First-principles data

We ran r²SCAN+rVV10 on tetragonal (P42/nmc) HfO2 with La on 12.5% of the cation sites and compensating vacancies on 3.12% of the O sites, with the dopants filling adjacent cation planes in turn, normal to the polar phase's a axis (stress-free, Hf28La4O62 cell) (remark: the tetragonal cell is distorted, and is tetragonal only on average) and found that its mean net Bader charge of La is 2.16 e, its mean net Bader charge of Hf is 2.73 e and its mean net Bader charge of O is -1.37 e.